In1 Pt1 Sn1 in F-43m, No. 216 by PET-OMAD-S (machine-learned potential) => shear sound speed (polycrystalline) 1.509 km s⁻¹, Debye temperature (elastic) 181.6 K
Ta1 W1 in Cmmm, No. 65 by DFT-PBEsol => shear sound speed (polycrystalline) 2.110 km s⁻¹, Debye temperature (elastic) 277.7 K